According to RPBE//rev-vdW-DF2, AlBr on Al-terminated γ-TiAl(110) (remark: the same calculation in rev-vdW-DF2 missed its lab check on binding energies) has a harmonic free energy of adsorption at 10 Pa (200 °C) of -0.85 eV, a harmonic free energy of adsorption at 10 Pa (300 °C) of -0.61 eV and a harmonic free energy of adsorption at 10 Pa (400 °C) of -0.37 eV.

At the scalar-relativistic Hartree-Fock level, a neutral Ru atom interacting with a neutral Re atom in vacuum (for the lowest-energy unrestricted determinant found) (remark: unlike r2SCAN's) shows a net number of unpaired spins (0.8 Å apart) of 5, a net number of unpaired spins (0.9 Å apart) of 5, a net number of unpaired spins (1 Å apart) of 5, a net number of unpaired spins (1.1 Å apart) of 5, a net number of unpaired spins (1.2 Å apart) of 5 and a net number of unpaired spins (1.8 Å apart) of 1.

According to LDA on r2SCAN+rVV10 geometries, a wurtzite Al₀.₆₇Sc₀.₃₃N(0001) film sandwiched between two Al(111) electrodes under short-circuit boundary conditions (8 cation planes thick, ordered alloy with zigzag chains of the rarer cation, fcc Al strained to fit the film, abrupt single-domain model, with 1/3 N removed and 1/3 O added for each outermost cation at its top interface, at the bottom electrode) (remark: the same calculation in r2SCAN+rVV10 missed its lab check; an electrode reconstructed; a band edge may be pinned at the Fermi level; includes any change in the interface's bonding) has a change in the electron barrier on polarization switching (pointing away from the electrode minus toward it) of -0.15 eV.

According to RPBE on rescaled r2SCAN geometries, a free-standing [100] NW (diameter 0.84 nm) of rhodium silicide (space group P2₁3, #198) (20 atoms/cell, cell formula Rh₁₀Si₁₀, 300 K, I ∥ wire axis) (remark: not checked against measurements) has a ballistic conductance (Fermi level shifted by -0.2 eV) of 2.76 G₀, a ballistic conductance (Fermi level shifted by -0.1 eV) of 2.00 G₀, a ballistic conductance (Fermi level shifted by +0.1 eV) of 2.16 G₀ and a ballistic conductance (Fermi level shifted by +0.2 eV) of 3.07 G₀.